{"formula": "Cd2ZnTe3", "sg": "Cmc21", "case": "(110) face, 4.4 Å film", "xc": "GGA-PBEsol", "γ_surf [J m-2]": 0.23}